- Nb15Mo (Cmmm): r2SCAN elastic constant (C44) 61.8 GPa, elastic constant (C55) 12.3 GPa, elastic constant (C66) 6.0 GPa